crystal  symmetry  system  method  calculated E_g^dir [eV]
InS  -  2D sheet, in-plane uniaxial ε = +1.6%, ⊥ shortest lattice translation  r2SCAN+D4  2.106
SnGeS2  Pmn21  -  LDA (VWN)  1.175
ordered MoSe0.5Te1.5  P3m1, no. 156  biaxial ε_∥ = +0.75%, (0001) plane  GLLB-SC  1.036
LaYGa2O6  P4/mmm, no. 123  external pressure of 2 GPa  optB88-vdW  3.537